DFT results

Mn5Fe5Si6 in Amm2 | r²SCAN | states at the Fermi level per eV per atom of its element (Mn 3d) 0.59 | states at the Fermi level per eV per atom of its element (Fe 3d) 0.83 | states at the Fermi level per eV per atom of its element (Si 3p) 0.16